Simulation summary

When an O atom (bonded to 1 In and 2 Ga; 3.23 Å from the defect) at an O vacancy (charge 0; the missing O was bonded to 1 Ga and 2 Zn; nearest metals Ga at 1.5 Å, Zn at 1.7 Å, Zn at 1.9 Å, Ga at 2.7 Å and Ga at 2.7 Å) in amorphous InGaZnO4 (cooled at 270 K/ps) is calculated with HSE06 on r2SCAN geometries (remark: such values missed their lab check; a learned potential made the glass; includes a lasting rearrangement of the glass), the oxygen-17 quadrupolar coupling C_Q is 3.41 MHz. When an O atom (bonded to 4 In; 3.99 Å from the defect) at an O vacancy holding one H (charge -1; as H on metal; the missing O was bonded to 2 In and 1 Ga; nearest metals In at 1.9 Å, In at 2.1 Å, Ga at 2.9 Å, In at 3.1 Å and Ga at 3.2 Å) in amorphous In-Ga-Zn oxide (In:Ga:Zn = 4:2:3) is calculated with LAK on r2SCAN geometries (remark: such values missed their lab check; a learned potential made the glass; it may ionize in a larger cell; metals trap two of the electrons, and in HSE06 such forms are almost never as stable as charge +1; includes a lasting rearrangement of the glass), the oxygen-17 quadrupolar coupling C_Q is -1.38 MHz. We ran HSE06 on r2SCAN geometries on an O atom (of a hydroxyl; neighbours In at 2.15 Å (which has 6 O), In at 2.24 Å (5 O), In at 2.36 Å (6 O); H at 1.065 Å; 1.06 Å from the defect) at interstitial H (charge +1; as a hydroxyl; nearest metals In at 2.6 Å, In at 2.6 Å, In at 2.7 Å, In at 2.8 Å and In at 2.8 Å) in amorphous indium zinc oxide with an atomic In:Zn ratio of 1:1 (remark: such values missed their lab check; a learned potential made the glass; includes a lasting rearrangement of the glass) and found that its oxygen-17 quadrupolar coupling C_Q is 2.03 MHz and its EFG tensor asymmetry is 0.65.